We ran TM on Hf5Ti2C3N4 in R3m (remark: doubtful: the average over energy may be far from the value at the Fermi level itself, and can even change the other way) and found that its density of states within about 0.4 eV of the Fermi level is 0.275 states/eV per atom.